Calculated properties

compound, symmetry, system, functional, remark, result
boron arsenide, F-43m, "stretched along [111] with all other stress components relaxed to a constant 8 GPa hydrostatic pressure, stress and strain in excess of their hydrostatic values", HSE06 on r²SCAN geometries, not checked against measurements, ideal tensile strength estimated at the r2SCAN peak strain 40.2 GPa
ideal fcc Cu crystal, -, "uniaxially strained normal to (22-1) at 0 K, clamped laterally, no shear deformation, smallest cell, slip suppressed by construction", DFT-PBEsol, not checked against measurements, "ideal tensile strength (ITS, max. normal stress) 24.2 GPa"
gallium antimonide, F-43m, "stretched along [100] with all other stress components relaxed to a constant 4 GPa hydrostatic pressure, stress and strain in excess of their hydrostatic values", RPBE, not checked against measurements, tensile σ_ideal (first true-stress peak) 12.0 GPa; critical engineering strain εc at peak tensile stress 25 %